First-principles data

reaction Mo((CH3)3CN)2Cl* + Al(CH3)3Cl* → Mo((CH3)3CN)2(CH3)Cl* + Al(CH3)2Cl* on Mo(110) | RPBE//rev-vdW-DF2 (remark: a pose with a barely broken bond is lower; the path may rise further; a lower minimum lies just before the saddle; only an estimate, as no saddle converged; further bonds break past the saddle) | activation barrier with respect to the separately adsorbed reactants: 1.01 eV
reaction TiBr4(g) + 3 SiH3CH3(g) → TiSi(s) + 2 SiBr2(g) + 3 H2(g) + 3 CH4(g) | rev-vdW-DF2 (remark: this method missed its lab check, putting depositions too far uphill) | ΔE_rxn (electronic): 1.96 eV | ΔG at 200 °C with each gas at 1 bar: -0.30 eV | ΔG at 300 °C with each gas at 1 bar: -0.76 eV | ΔG at 400 °C with each gas at 1 bar: -1.22 eV
wurtzite Ga0.67Sc0.33N(0001) sandwiched between short-circuited Hf(0001) electrodes, 8 cation planes thick, ordered alloy with zigzag chains of the rarer cation, hcp Hf strained to fit the film, single domain, at the interface that the polarization points away from | r2SCAN+rVV10 (remark: not checked against measurements; an interface reacted; the film reconstructed here) | density of atomic contacts across the interface between film-side Sc and electrode-side Hf: 14.1 per nm² | shortest contact distance between film Sc and electrode Hf atoms: 3.16 angstrom | mean contact distance between the film's scandium and the electrode's hafnium atoms: 3.52 angstrom
(0001)-oriented wurtzite Al0.67Sc0.33N between shorted (111)-oriented platinum electrodes, 8 cation planes thick, ordered alloy with zigzag chains of the rarer cation, fcc Pt strained to fit the film, abrupt single-domain model, with Ti in place of the metal of the electrode's first plane at its top interface, polarized away from the top interface | r2SCAN+rVV10 (remark: not checked against measurements; an electrode reconstructed) | out-of-plane E-field in the film (negative if depolarizing): 9.9 MV/cm
gas-phase reaction of the precursor Ru(cod)(CO)2 with the co-reactant SiH4, giving RuH(SiH3)(cod)(CO)2 by oxidative addition, cod: 1,5-cyclooctadiene | ωB97X-D3(BJ) | change in zero-point energy on reaction: 13.8 kJ/mol
Co/Si-terminated CoSi(100) slab with Pd substituted for one of its top-layer Si atoms | BEEF-vdW on rescaled rev-vdW-DF2 geometries (remark: the same calculation in rev-vdW-DF2 missed its lab check on pure metals; the clean slab may be magnetic) | formation energy of substitutional Pd on the Si site (referenced to the elemental solids): 1.34 eV
CaF2 [No. 225], (O_F + F_i) complex, charge -1, C3v symmetry | PBEsol at r2SCAN's lattice | bond length r(O–F) in the defect centre: 2.096 angstrom
bare AlN(10-10), gain peak (mostly the antisymmetric deformation of CH3 bonded to Al and Si) in the infrared difference spectrum (after less before, reacting groups only, field normal to the surface, 20 cm-1 line width) of the step SiMe3(NMe2) → SiMe3* + NMe2*, 0.9 nm² cell | r2SCAN+rVV10 (remark: not checked against measurements; the product may have lower forms) | ΔIIR gained per cell (equal-height single line): 3.2 km/mol
amorphous Ru72B28 with one Ru atom replaced by Pt, mean over sites | RPBE on r2SCAN geometries (remark: not checked against measurements; a learned potential made the glass; sites were chosen for an easy hop of the host's atom) | migration barrier into a neighboring Ru vacancy: 0.54 eV
amorphous phase of ZrSiO4, reaction Si-O + H2 → Si-H + H-O of one molecule with one Si-O bond, at one 1.65 Å bond picked as typical, with the attacked Si bonded to 4 O, and the leaving O to 1 Si and 2 Zr at angles of 98° and 139° to the bond | transition-state theory on r2SCAN+rVV10 (remark: not checked against measurements; a learned potential made the glass; the search is unsure in glasses with a metal; includes the molecule's move from another atom, where it may react more easily; the attacked bond doesn't fully break; no tunnelling or back reaction) | log₁₀ of the elementary-step rate constant in s⁻¹ once the molecule has reached the bond, at 400 °C: -4.9 | log₁₀ of the elementary-step rate constant in s⁻¹ once the molecule has reached the bond, at 900 °C: 2.5
SiH2Cl2 adsorbed on Si-terminated C54-TiSi2(111) precovered with 3.9 (Cp) per nm², 1.82 nm² cell | RPBE//rev-vdW-DF2 (remark: the same calculation in rev-vdW-DF2 missed its lab check on clean surfaces; an adsorbed state may be short-lived; the layer has a lower arrangement that the search missed; the clean surface's cell may differ in width; it binds differently on the clean surface) | change in adsorption energy relative to the clean surface (positive = weaker binding): -0.14 eV
amorphous oxide of Ga and Zn in the atomic ratio 1:2, O atom (bonded to 2 Ga and 2 Zn; 3.06 Å from the defect) at an O vacancy holding two H (charge +2; as one H on metal and a hydroxyl; the missing O was bonded to 4 Zn; nearest metals Zn at 1.8 Å, Zn at 1.9 Å, Zn at 2.1 Å, Zn at 2.4 Å and Zn at 3.4 Å) | DFT (r2SCAN) (remark: such values missed their lab check; a learned potential made the glass) | ¹⁷O C_Q: 2.01 MHz | EFG asymmetry parameter η: 0.88
amorphous oxide of Ga and Zn in the atomic ratio 5:1, Ga atom (bonded to 4 O at 1.82 to 1.84 Å), defect-free, quenched sample 5 | LAK on r2SCAN geometries (remark: such values missed their lab check; a learned potential made the glass; the sign means little, as η is near 1) | ⁷¹Ga QCC (C_Q): -7.8 MHz
o-HfO2 [No. 29], N_O, on the O site with 4 Hf neighbours at a mean 2.18 Å, net spin 1 μB at charge 0 and 0 μB at charge -1, in a metastable form at charge 0 | DFT (r2SCAN) (remark: this method missed its lab check) | (0/−) thermodynamic transition level above the valence band edge: 0.92 eV | (0/−) thermodynamic transition level below the conduction band edge: 4.02 eV
F-terminated bixbyite Y2O3(111) (9.3 F nm⁻²), etch step HCl(g) → Cl (on 1 Y) + H (on 1 O) (HCl splitting its H-Cl bond, starting over Y and O), 1.94 nm² cell | HSE06-D3(BJ)//r2SCAN+rVV10 (remark: not checked against measurements; the surface has many forms, and lower ones may exist) | reaction energy referenced to the separated reactants: -1.72 eV
amorphous SiO2 with 4.1 OH per nm², gain peak (mostly the symmetric C-H stretch of CH3 bonded to O) in the infrared difference spectrum (after less before, reacting groups only, field normal to the surface, 20 cm-1 line width) of the step O-H* + O-Hf(OMe)3* → (O)2Hf(OMe)2* + MeOH (earlier: Hf(OMe)4 monomer binds at O-H and loses OMe as MeOH), 1.5 nm² cell | r2SCAN+rVV10 (remark: such values missed their lab check in r2SCAN+rVV10; one small patch, and a learned potential made the glass; the product may have lower forms) | ν̃_harm: 3001 cm⁻¹
reaction Ir(EtCp)(CO)2* + O* → Ir(EtCp)(CO)* + CO2* on Ir(111) | harmonic transition-state theory on r2SCAN+rVV10//rev-vdW-DF2 (remark: the same calculation in rev-vdW-DF2 missed its lab check on barriers; an adsorbate's ring lies on the surface, and has nearly left its metal; only an estimate, as no saddle converged) | log₁₀(k1/s⁻¹), forward step, per site with θ = 1 for each adsorbed reactant, T = 200 °C: 6.3 | log₁₀(k1/s⁻¹), forward step, per site with θ = 1 for each adsorbed reactant, T = 300 °C: 7.6 | log₁₀(k1/s⁻¹), forward step, per site with θ = 1 for each adsorbed reactant, T = 400 °C: 8.6
Ti5Si3 [No. 193], Ge_Ti, the lowest of the inequivalent sites, rich limits set by the pure elements or spontaneous vacancies, ignoring other compounds | optB86b-vdW on r2SCAN geometries (remark: not checked against measurements) | Ge impurity formation energy in the Ti-rich limit, referenced to bulk Ge: 2.07 eV | Ge impurity formation energy in the Si-rich limit, referenced to bulk Ge: 0.83 eV
Si-I, (Sb_Si + F_i) complex, net spin 0 μB at charge +2 and 1 μB at charge +1 | HISS (remark: one charge is never the lowest (negative U); the pair isn't bound at some charges; such values missed their lab check) | vertical optical transition energy for electron ionization at q = +1: 0.69 eV | vertical emission energy for radiative capture of a hole by the defect in charge state +1: 0.73 eV
HfZrO4 [Pc], Ag on Hf's site, polar orthorhombic phase, Hf and Zr in alternate (001) planes, charge -2, spin 1/2, about C1 symmetry, nucleus: O with 1 Hf at 2.01 Å, 1 Zr at 2.10 Å and 1 Ag at 2.16 Å, 2.16 Å from the atom with the most spin | hybrid DFT (HSE06) | p contribution to the site's PAW-sphere spin magnetisation: 0.108 electrons
Bi adatom on free-standing 1L 1H-MoTe2 with one top-face Te atom exchanged for O | HSE06+rVV10 on r2SCAN+rVV10 geometries (remark: not checked against measurements; assumes that the spin changes freely) | out-of-plane diffusion barrier across the sheet from the top side, from the landing site: 2.68 eV | bottom-to-top penetration barrier (Eb) from the as-landed adsorbed state: 2.46 eV
amorphous In-Ga-Zn-O (In:Ga:Zn = 2:3:1), O atom (bonded to 1 In, 2 Ga and 1 Zn at 1.85 to 2.22 Å), defect-free, quenched sample 7 | r2SCAN with semicore states (remark: such values missed their lab check; a learned potential made the glass) | ¹⁷O C_Q: 2.45 MHz
HfO2 + 6.25 at.% Sc (cation basis), orthorhombic Pbca, antipolar, with 1.56% of O sites empty to balance the dopant charge, clamped to the polar phase's (111) plane at +2% biaxial strain, in its own lowest orientation, one quasi-random Hf30Sc2O63 cell | DFT (r2SCAN) (remark: not checked against measurements) | shortest edge length of the pseudo-cubic unit cell: 5.063 angstrom | second-longest pseudocubic lattice parameter: 5.104 angstrom | longest pseudocubic lattice constant: 5.281 angstrom
Al(CH3)2 adsorbed on Al-terminated θ-CuAl2(001) precovered with 3.8 (Cp) per nm², 1.83 nm² cell | r2SCAN+rVV10//rev-vdW-DF2 (remark: the same calculation in rev-vdW-DF2 missed its lab check on clean surfaces; the surface itself rearranges; an adsorbed state may be short-lived; the search may have missed a lower arrangement of the layer; the clean surface's cell may differ in width) | change in adsorption energy relative to the clean surface (positive = weaker binding): 0.93 eV